Calculated properties

PbSiC2(11-20) surface (space group P3m1, no. 156), 8.5 Å film | PBE+D3(BJ) (remark: doubtful: it includes the strain energy of another functional's geometry) | surface energy 1.2 J/m2
ZrSnS4(1 1 0) surface (space group Imma, no. 74), 5.1 Å film | LDA | surface energy 0.5 J/m2
NiAs-type nickel(II) sulfide(10-10) surface, 14.9 Å film | MACE-MPA-0 (machine-learned potential) | surface energy 0.5 J/m2
chalcopyrite silver indium selenide(1 1 0) surface (space group I-42d, no. 122), 6.6 Å film | PBE+D3(BJ) (remark: doubtful: it includes the strain energy of another functional's geometry) | surface energy 0.4 J/m2
zirconium titanate (ZrTiO4) (space group C2/m, no. 12), (0 0 1) slab, 14.4 Å film | rigid-ion Morse (force field) | surface energy 2.5 J/m2
CoFe (space group C2/m), (100) surface, 4.2 Å film | MACE-MPA-0 (machine-learned potential) | surface energy 2.6 J/m2
WGeSi (space group I4mm), (100) surface, 8.1 Å film | PET-OMAD-S (machine-learned potential) | surface energy 2.4 J/m2
2H-aluminum phosphide(11-20) surface, 9.7 Å film | PET-OMat-S (machine-learned potential) | surface energy 0.8 J/m2
barium selenate (BaSeO4) (space group Pnma, no. 62), (1 0 0) slab, 13.7 Å film | vdW-DF2 (remark: doubtful: it includes the strain energy of another functional's geometry) | surface energy 0.7 J/m2
rock-salt SnSe (space group Fm-3m), (110) surface, 6.4 Å film | PET-OMat-S (machine-learned potential) | surface energy 0.5 J/m2
In2AlSb3(1 0 0) surface (space group I-4m2, no. 119), 4.5 Å film | PBEsol | surface energy 0.4 J/m2
Pt2Si3 (space group P63/mmc), (0001) surface, 6.0 Å film | PW91 (remark: doubtful: it includes the strain energy of another functional's geometry) | surface energy 1.1 J/m2
CuPt-ordered In2PAs(11-20) surface, 6.4 Å film | PBE | surface energy 0.5 J/m2
2H delafossite copper aluminum oxide(11-20) surface, 4.3 Å film | optB88-vdW (remark: doubtful: it includes the strain energy of another functional's geometry) | surface energy 1.8 J/m2
TiPdSi2 (space group Pmc21), (010) surface, 4.8 Å film | PBEsol | surface energy 1.4 J/m2
Zr2InC MAX phase(11-20) surface (space group P6_3/mmc, no. 194), 6.7 Å film | LDA (remark: doubtful: it includes the strain energy of another functional's geometry) | surface energy 2.2 J/m2
CSi2(0 1 0) surface (space group C2/m, no. 12), 4.8 Å film | PET-OMAD-S (machine-learned potential) | surface energy 1.6 J/m2
B20 CoSi (space group P213), (001) surface, 8.8 Å film | PBEsol | surface energy 2.2 J/m2
TiRuNiAl (space group P4mm), (110) surface, 4.3 Å film | r2SCAN (remark: doubtful: it includes the strain energy of another functional's geometry) | surface energy 2.1 J/m2
TiTaAlC(11-20) surface (space group P6_3mc, no. 186), 7.7 Å film | PET-MAD-S 1.6 (machine-learned potential) | surface energy 2.8 J/m2
Mg2ZnO3(0 1 0) surface (space group Immm, no. 71), 4.2 Å film | PET-OMAD-S (machine-learned potential) | surface energy 0.9 J/m2
BaGa2As2(0 1 0) surface (space group P2_1/c, no. 14), 14.8 Å film | BLYP+D3 (remark: doubtful: it includes the strain energy of another functional's geometry) | surface energy 1.0 J/m2
CsCl-type TiRu(1 1 0) surface, 8.7 Å film | PBE | surface energy 2.5 J/m2
NbWMoC3(0 1 0) surface (space group Amm2, no. 38), 8.9 Å film | PBEsol (remark: doubtful: it includes the strain energy of another functional's geometry) | surface energy 3.4 J/m2